Calculated properties

According to BEEF-vdW, the neutral Cu vacancy (next to 1 Au and 11 Cu) in AuCu4 in Immm (supercell of 35 atoms, under copper-rich conditions) (remark: doubtful: it includes the strain energy of another functional's geometry) has a defect formation enthalpy ΔH_f of 0.8 eV.